First-principles data

HSE06-D3(BJ)//r²SCAN+rVV10 predicts that a neutral B atom on Al's site in H-covered AlN(0001) surface (H adatoms at 0.75 per surface atom, 1.00 nm² cell) (remark: r2SCAN+rVV10 missed its lab check) has an E_seg (atomic layer 5 → covered site in layer 1, negative = favorable) of -1.03 eV, a segregation energy from the fifth atomic layer to a threefold site in the top atomic layer (negative if favorable) of -1.28 eV and a segregation energy from the fifth to the third atomic layer (negative if favorable) of -0.22 eV.